First-principles data

Calculations on triclinic As2TeSeBr2 (P1) with DFT (LDA) (remark: doubtful: it includes the strain energy of another functional's geometry) yield a ΔE relative to the Pm ordered structure (46% unlike pairs) of 86.28 meV atom⁻¹.
Calculations on monoclinic ordered Hf0.5Ti0.5ZrO (Pm) (Pm atomic arrangement with 62% mixed pairs) with MACE-MPA-0 (machine-learned potential) yield a ΔE relative to the Pm ordered structure (46% unlike pairs) of 1.649 meV atom⁻¹.